Q: What does r2SCAN+rVV10 give for the reaction Si-O + HF → Si-F + H-O of one molecule with one Si-O bond in amorphous SiO2 containing one OH for every six silicon atoms (simulated as Si36O75H6) (one representative site, d(Si–O) = 1.62 Å, ∠Si–O–Si = 131°, attacked Si bound to 4 O, leaving O to 2 Si) (remark: this method missed its lab check on reaction energies; the glass is a bond-switching model; the attacked bond doesn't fully break)?
A: The Gibbs free energy of reaction at 25 °C with each gas at 1 bar is 0.64 eV, the Gibbs free energy of reaction at 400 °C with each gas at 1 bar is 1.23 eV and the Gibbs free energy of reaction at 900 °C with each gas at 1 bar is 2.00 eV.

Q: What does scalar-relativistic r2SCAN give for a pair of neutral B and Xe atoms in vacuum (lowest state identified, spin-unrestricted SCF)?
A: The expectation value of the total spin-squared operator S² at r = 2.8 Å is 0.76 and the expectation value of the total spin-squared operator S² at r = 3 Å is 0.76.